First-principles data

Ga-Zn-O in the amorphous phase (Ga:Zn at. ratio 1:1), Zn atom (bonded to 4 O; 3.23 Å from the defect) at an O vacancy with one H 4.0 Å away (charge -1; as H on metal; the missing O was bonded to 2 Ga and 2 Zn; the metals nearest to the vacant site are Ga at 1.3 Å, Zn at 1.8 Å, Zn at 2.1 Å, Zn at 3.2 Å and Zn at 3.4 Å) by DFT-r2SCAN (remark: such values missed their lab check; a learned potential made the glass; metals trap two of the electrons) => ⁶⁷Zn NMR quadrupolar coupling parameter C_Q 20.5 MHz, quadrupolar asymmetry 0.85
Ga-Zn-O in the amorphous phase (Ga:Zn at. ratio 1:5), Zn atom (bonded to 4 O at 1.94 to 2.01 Å), defect-free quenched configuration #3 by LAK on r²SCAN geometries (remark: such values missed their lab check; a learned potential made the glass) => ⁶⁷Zn NMR quadrupolar coupling parameter C_Q -9.5 MHz